La3Au5Si2 in Cmcm | DFT-r2SCAN | atomic volume: 23.2 Å³/atom
Gd2TaO5 in P2_1/c, #14 | DFT-r2SCAN | heat of formation: -3.35 eV per atom
SnNbF6 in Cmce, #64 | PET-MAD, harmonic, on a structure that the potential relaxed and DFT didn't | lowest Γ-point optical phonon frequency from a machine-learned potential (negative if imaginary): 49 cm-1 | highest Γ-point phonon frequency without LO-TO splitting (machine-learning potential): 568 cm-1 | minimum phonon frequency over cell-doubling q-points with a machine-learned interatomic potential (negative values denote imaginary frequencies): 29 cm-1 | largest imaginary phonon frequency from a machine-learning potential (given as negative, 0 if none): 0 cm-1 | MLIP maximum phonon frequency: 568 cm-1 | average phonon frequency from a machine-learning interatomic potential: 266 cm-1
rhombohedral cesium triiodogermanate(21-31) surface | DFT-r2SCAN | surface energy: 0.10 J/m²
Ca2Si in P4/n | r²SCAN+rVV10 | shear modulus G: 23 GPa | Young's modulus E: 57 GPa
NiZrWN4 in Imma, #74 | DFT-r2SCAN | theoretical minimum direct band gap: 1.22 eV
Cu5Te2F in P1, #1 | r²SCAN+rVV10 | atomic volume: 17.1 Å³/atom
Cr2InSi in Amm2, #38 | DFT-r2SCAN | atomic volume: 18.2 Å³/atom
Tb2Fe2Si2C in C2/m, #12 | DFT-r2SCAN | ρ_calc: 7.50 g cm⁻³ | energy relative to competing phases: -43 meV atom⁻¹ | N(EF): 0.33 per eV per atom
Cu3VO6 in C2/m, #12 | DFT-r2SCAN | atomic volume: 10.6 Å³/atom
MgAl2Se4 in P-42m, #111 | DFT-HSE06 | theoretical band gap: 3.13 eV
Li3Ni2RuO6(100) surface in Fddd, #70 | r²SCAN+U | valence band maximum below the vacuum level: 5.25 eV
SrSn2O5 in Cmcm, #63 | DFT-r2SCAN | magnetic moment per atom: 0.00 μ_B/atom
Y2Te2S in Pbcn | r²SCAN+rVV10 | ρ_calc: 5.01 g cm⁻³ | energy relative to competing phases: 64 meV atom⁻¹ | crystal binding energy relative to isolated atoms: 5.22 eV per atom
sodium nickel dioxide in C2/c, #15 | DFT-r2SCAN | ρ_calc: 4.86 g cm⁻³ | energy relative to competing phases: 15 meV atom⁻¹ | crystal binding energy relative to isolated atoms: 4.24 eV per atom [experimental value: NaNiO2 (monoclinic low-temperature form, C2/m): density = 4.72 g/cm³]
NiSi2Se5F in C2/m | r²SCAN+rVV10 | magnetic moment per atom: 0.00 μ_B/atom
HgNiSe2 in P1, #1 | r²SCAN+rVV10 | atomic volume: 20.9 Å³/atom
MgSn2Sb2 in C2, #5 | r²SCAN+rVV10 | magnetic moment per atom: 0.00 μ_B/atom
vanadyl arsenate(010) surface in Cc, #9 | DFT-r2SCAN | surface energy: 0.30 J/m²
MnSi2Bi in P4/mmm | r²SCAN+rVV10 | atomic volume: 17.0 Å³/atom
ScZr3N5 in Pbam | DFT-r2SCAN | ρ_calc: 5.82 g cm⁻³ | energy relative to competing phases: 60 meV atom⁻¹ | crystal binding energy relative to isolated atoms: 6.84 eV per atom
Au6AlP3 in P-3, #147 | r²SCAN+rVV10 | atomic volume: 18.8 Å³/atom
Fe2Ge in Pbcm, (011) surface | DFT-r2SCAN | surface energy: 1.26 J/m²
CaSnO2 in P2_1/c, #14, no spin | DFT-r2SCAN | atomic volume: 17.1 Å³/atom
LaY3O6 in Ia-3, no spin | r²SCAN+rVV10 | ρ_calc: 5.33 g cm⁻³ | crystal binding energy relative to isolated atoms: 7.28 eV per atom
ZrSn2O4 in I4/mmm, #139 | DFT-HSE06 | theoretical band gap: 1.47 eV
SrNbO2 in I4/mmm, #139 | DFT-r2SCAN | ρ_calc: 5.80 g cm⁻³ | energy relative to competing phases: 68 meV atom⁻¹
Ir8W7Se36 in P3, #143, no spin | r²SCAN+rVV10 | theoretical minimum direct band gap: 0.67 eV
Ga3ZrO6 in P2_1/c, #14 | DFT-r2SCAN | heat of formation: -2.42 eV per atom
ZnMn4O5 in P63mc | r²SCAN+U | shear modulus G: 28 GPa | Young's modulus E: 78 GPa
Ti3Nb2Sb in P-1, #2 | DFT-r2SCAN | theoretical band gap: 0.00 eV
Mn2TiO6 in P21 | r²SCAN+U | atomic volume: 9.8 Å³/atom